DFT results

formula	space group	system	functional	lowest optical phonon at the zone centre (negative if imaginary) [cm⁻¹]
GaAlBi2	P-4m2	-	r2SCAN	40.26
WCo	P-6m2, #187	-	SevenNet-0 (machine-learned potential)	106.2
Ge3Si	P3m1, #156	-	r2SCAN	55.78
Na2Au2TeSe	P4mm, #99	P = 0.5 GPa	r2SCAN	-76.67